Computed values

PBEsol predicts that BaLi₄O₄Sr in #12 (remark: doubtful: the cell and its end members may not have kept one structure) has a ΔE_mix vs. P-3m1 Li₂SrO₂ and P-3m1 Li₂BaO₂ of 10.02 meV/atom.